Simulation summary

| compound | space group | case | theory | work function [eV] |
|---|---|---|---|---|
| tetragonal MgGa₂ intermetallic | I4/mmm | (110) facet, 8.6 Å thick film | PBEsol+D3(BJ) | 3.85 |
| hexagonal CaMg₆Y₂ intermetallic | P6/mmm | (101̄0) facet, 15.6 Å thick film | PBEsol | 3.76 |
| tetragonal ZrCd intermetallic | P4/nmm | (100) facet, 9.2 Å thick film | r²SCAN+SOC | 3.47 |
| tetragonal BaIn₄Bi₂ intermetallic | P4₂/mnm | (100) facet, 9.1 Å thick film | r2SCAN | 3.92 |
| rhombohedral hafnium zinc carbide (Hf₂ZnC) | R3̄m | (112̄0) facet, 4.9 Å thick film | r²SCAN+D3(BJ) | 3.57 |
| orthorhombic TiNb₂Mo₃ intermetallic | Cmm2 | (100) facet, 9.5 Å thick film | LDA | 3.43 |
| tetragonal Nb₅Cu intermetallic | P4/mmm | (110) facet, 9.3 Å thick film | SG4 | 4.40 |
| TiPt2Zn2 | C2/m | (100) surface, 9.2 Å film | r²SCAN+SOC | 4.28 |